Computed values

r2SCAN+U predicts that jarosite (KFe₃(SO₄)₂(OH)₆) (remark: the magnetic order is undecided) has a largest atomic magnetic moment of 4.05 μB, a μ0M of 0.22 T and an energy of the lowest non-ferromagnetic order relative to the ferromagnetic state of -75 meV per magnetic atom.
r²SCAN gives NaFe₇Co₁₆Sn₇P (space group F4̄3m, No. 216) a largest atomic magnetic moment of 3.16 μB, a μ0M of 1.17 T, an unsigned degree of spin polarisation at EF of 100 % and an energy of the lowest non-ferromagnetic order relative to the ferromagnetic state of 124 meV per magnetic atom.
r2SCAN+rVV10 predicts that technetium(III) bromide (space group Pmmn, No. 59) has a largest atomic magnetic moment of 1.01 μB, a μ0M of 0.00 T and an energy of the lowest non-ferromagnetic order relative to the ferromagnetic state of -33 meV per magnetic atom.
r²SCAN gives V₁₀Re₃Fe₃Sb₂ (space group I4/mmm, No. 139) a largest atomic magnetic moment of 2.44 μB, a μ0M of 0.00 T and an unsigned degree of spin polarisation at EF of 0.00 %.
r²SCAN predicts that Ca₂Rh₂Hg (space group Immm, No. 71) (remark: the magnetic order is undecided) has a largest atomic magnetic moment of 0.15 μB, a μ0M of 0.03 T, an unsigned degree of spin polarisation at EF of 8 % and an energy of the lowest non-ferromagnetic order relative to the ferromagnetic state of 0.0 meV per magnetic atom.
r²SCAN predicts that Ba7LaMnNb15O48 (space group P1) (remark: the magnetic order is undecided) has a largest atomic magnetic moment of 2.44 μB and a μ0M of 0.03 T.
r2SCAN+rVV10 gives Nb₃O₇ (space group P2₁/m, No. 11) a largest atomic magnetic moment of 0.16 μB, a μ0M of 0.00 T, an unsigned degree of spin polarisation at EF of 0.00 % and an energy of the lowest non-ferromagnetic order relative to the ferromagnetic state of -4 meV per magnetic atom.
r2SCAN+U gives NiBO₃ (space group R3̄, No. 148) a largest atomic magnetic moment of 1.62 μB, a μ0M of 0.28 T and an energy of the lowest non-ferromagnetic order relative to the ferromagnetic state of 17 meV per magnetic atom.
r²SCAN predicts that MnFe3Ge4 (space group R3) has a largest atomic magnetic moment of 3.06 μB, a μ0M of 0.97 T, an unsigned degree of spin polarisation at EF of 1 % and an energy of the lowest non-ferromagnetic order relative to the ferromagnetic state of 6 meV per magnetic atom.
r²SCAN gives Zr₃Al₂N (space group P4₁32, No. 213) (remark: the magnetic order is undecided) a largest atomic magnetic moment of 0.07 μB, a μ0M of 0.06 T and an unsigned degree of spin polarisation at EF of 30 %.
r2SCAN+rVV10 predicts that KBa₂Cr₄P₄ (space group I4mm, No. 107) (remark: the magnetic order is undecided) has a largest atomic magnetic moment of 2.90 μB, a μ0M of 0.00 T, an unsigned degree of spin polarisation at EF of 0.00 % and an energy of the lowest non-ferromagnetic order relative to the ferromagnetic state of -123.2 meV per magnetic atom.
r²SCAN predicts that TiPt₂Cd (space group P4/mmm, No. 123) (remark: the magnetic order is undecided) has a largest atomic magnetic moment of 0.50 μB, a μ0M of 0.00 T, an unsigned degree of spin polarisation at EF of 0.00 % and an energy of the lowest non-ferromagnetic order relative to the ferromagnetic state of -1.6 meV per magnetic atom.
r2SCAN+U gives Ni19FeO20 (space group P-1) a largest atomic magnetic moment of 3.41 μB, a μ0M of 0.00 T and an energy of the lowest non-ferromagnetic order relative to the ferromagnetic state of -106 meV per magnetic atom.
r²SCAN gives Li₃MnAg₄Sn₄ (space group P4̄3m, No. 215) a largest atomic magnetic moment of 4.27 μB, a μ0M of 0.18 T, an unsigned degree of spin polarisation at EF of 4 % and an energy of the lowest non-ferromagnetic order relative to the ferromagnetic state of 14 meV per magnetic atom.
r2SCAN+rVV10 predicts that NiAs-type CrSb (space group P63/mmc) has a largest atomic magnetic moment of 3.19 μB, a μ0M of 0.00 T, an unsigned degree of spin polarisation at EF of 0.00 % and an energy of the lowest non-ferromagnetic order relative to the ferromagnetic state of -86 meV per magnetic atom. When CrSb (P63/mmc) is measured, the ordered moment is 2.7 μB (for Cr, 298 K, neutron diffraction).
r2SCAN+rVV10 gives Au7SnRuSb7F48 (space group P1) (remark: the magnetic order is undecided) a largest atomic magnetic moment of 2.98 μB, a μ0M of 0.05 T and an energy of the lowest non-ferromagnetic order relative to the ferromagnetic state of 0.0 meV per magnetic atom.